DFT results

## Ta$_2$Pb$_2$O$_7$ (space group P2/c)
r2SCAN meta-GGA results
modulus of elasticity in shear: 61 GPa
E-modulus: 157 GPa

## ZnCs2O2 (space group I4/mmm)
r2SCAN meta-GGA results
modulus of elasticity in shear: 9 GPa
E-modulus: 25 GPa

## MoSeCl (space group F$\bar{4}$3m)
r2SCAN meta-GGA results
modulus of elasticity in shear: 39 GPa
E-modulus: 97 GPa

## Cs2CuGaP2 (space group P42/m)
r2SCAN meta-GGA results
modulus of elasticity in shear: 10 GPa
E-modulus: 28 GPa

## MgLiRb$_3$Cl$_6$ (space group R$\bar{3}$c)
r2SCAN+rVV10 results
modulus of elasticity in shear: 10 GPa
E-modulus: 26 GPa

## CoFe$_8$BaSi$_4$ (space group I4/mcm)
r2SCAN meta-GGA results
modulus of elasticity in shear: 64 GPa
E-modulus: 156 GPa

## Ti$_3$Pb$_2$O$_8$ (space group C2/m)
r2SCAN meta-GGA results
modulus of elasticity in shear: 38 GPa
E-modulus: 97 GPa

## Fe$_3$LaSi$_2$ (space group P6$_3$/mmc)
r2SCAN meta-GGA results
modulus of elasticity in shear: 69 GPa
E-modulus: 171 GPa

## Al$_2$Sr$_3$Li$_2$ON$_4$ (space group P2$_1$/c)
r2SCAN meta-GGA results
modulus of elasticity in shear: 67 GPa
E-modulus: 162 GPa

## Zr$_2$ScRbO$_6$ (space group P$\bar{3}$1m)
r2SCAN meta-GGA results
modulus of elasticity in shear: 29 GPa
E-modulus: 73 GPa

## SmNb4S8 (space group P63/mmc)
r2SCAN meta-GGA results
modulus of elasticity in shear: 46 GPa
E-modulus: 114 GPa

## Cd$_2$SrSb$_2$ (space group P$\bar{3}$m1)
r2SCAN+rVV10 results
modulus of elasticity in shear: 21 GPa
E-modulus: 55 GPa

## Zr$_2$O$_2$SeS (space group P4/nmm)
r2SCAN+rVV10 results
modulus of elasticity in shear: 86 GPa
E-modulus: 219 GPa

## Zn6Sc5N9 (space group R-3m)
DFT-LDA results
modulus of elasticity in shear: 112 GPa
E-modulus: 282 GPa

## Ba8Co5Ge7O28 (space group P1)
r2SCAN+U results
modulus of elasticity in shear: 33 GPa
E-modulus: 88 GPa

## Sn$_7$Ir$_5$ (space group I4mm)
r2SCAN meta-GGA results
modulus of elasticity in shear: 68 GPa
E-modulus: 179 GPa